Calculated properties

Q: What does HSE give for an N atom (bonded to 3 Ga at 1.84 to 1.85 Å; 2.2 Å from the defect's centre; 3.5 Å into the GaN from the interface at the N face (000-1) of GaN) at a Ga vacancy (charge -3; 4.2 Å into the GaN from the interface at the N face (000-1) of GaN) in a stack of Al2O3 layer on the (0001) surface of GaN (remark: one small model of the interface; the glass has partly ordered)?
A: The intrinsic-atomic-orbital (IAO) charge of N (ground state) is -0.91 e.

Task: estimate the HSE result for an N atom (bonded to 1 H at 1.03 Å, 2 Si at 1.90 to 1.91 Å and 1 Ga at 2.12 Å; 4.0 Å from the defect's centre; 1.4 Å into the amorphous Si3N4 from the interface at the metal face (0001) of Al0.25Ga0.75N) at a Ga dangling bond (backed by three N) (charge +1; 1.1 Å into the Al0.25Ga0.75N from the interface at the metal face (0001) of Al0.25Ga0.75N) in a stack of Si3N4/Al0.25Ga0.75N system (polar Al0.25Ga0.75N orientations) (remark: one small model of the interface).
Answer: intrinsic-atomic-orbital (IAO) charge of N (ground state) -0.85 e

Task: estimate the HSE result for an N atom (bonded to 2 Si at 1.66 to 1.67 Å with an angle of 128°; 2.5 Å from the defect's centre; 0.3 Å into the amorphous Si3N4 from the interface) at interstitial H (charge -1; 0.8 Å into the Si from the interface) in a stack of Si3N4 on (001) silicon (remark: one small model of the interface).
Answer: intrinsic-atomic-orbital (IAO) charge of N (ground state) -1.16 e

Q: What does HSE give for an added N atom (bonded to 1 O at 1.48 Å, 1 Ga at 1.85 Å, 1 Al at 1.89 Å and 1 In at 2.24 Å; 0.4 Å into the amorphous InGaZnO4 from the interface) at an O vacancy with 2 N in place of 2 O beside it (charge +2; 0.8 Å into the amorphous InGaZnO4 from the interface) in a stack of amorphous InGaZnO4 capped with amorphous Al2O3 (remark: one small model of the interface; includes a wider rearrangement of the stack)?
A: The intrinsic-atomic-orbital (IAO) charge of N (ground state) is -0.60 e.

Task: estimate the HSE result for an N atom (bonded to 4 Si at 1.82 to 2.02 Å; 4.6 Å from the defect's centre; 5.5 Å into the amorphous Si3N4 from the interface at the N face (000-1) of GaN) at an N vacancy (charge +3; 5.1 Å into the amorphous Si3N4 from the interface at the Ga face (0001) of GaN) in a stack of Si3N4/GaN system (polar GaN orientations) (remark: one small model of the interface; includes a wider rearrangement of the stack; a lower structure may be missing).
Answer: intrinsic-atomic-orbital (IAO) charge of N (ground state) -1.05 e

Task: estimate the HSE result for an N atom (bonded to 3 Si at 1.74 to 1.82 Å; 3.5 Å from the defect's centre; 1.9 Å into the amorphous Si4O5N2 from the interface) at a Si dangling bond (backed by three Si, a centre of the Pb family) with P in place of the Si (charge 0; 0.9 Å into the Si from the interface) in a stack of Si4O5N2 on (001) silicon (remark: one small model of the interface).
Answer: intrinsic-atomic-orbital (IAO) charge of N (ground state) -1.11 e

Task: estimate the HSE result for an N atom (bonded to 3 Si at 1.66 to 1.84 Å; 2.8 Å from the defect's centre; 0.9 Å into the amorphous Si3N4 from the interface) at an O vacancy (charge -2; 0.4 Å into the amorphous SiO2 from the interface) in a stack of Si3N4 capped with SiO2 (remark: one small model of the interface; the carrier is trapped on other atoms nearby).
Answer: intrinsic-atomic-orbital (IAO) charge of N (ground state) -1.13 e

Q: What does HSE give for an N atom (bonded to 3 Si at 1.73 to 1.83 Å; 3.2 Å from the defect's centre; 0.3 Å into the amorphous SiO2 from the interface) at a Si dangling bond (backed by three Si) with N in place of the Si (charge 0; 1.8 Å into the Si from the interface) in a stack of model of the nitrided Si(001)–SiO2 interface (remark: one small model of the interface)?
A: The intrinsic-atomic-orbital (IAO) charge of N (ground state) is -1.09 e.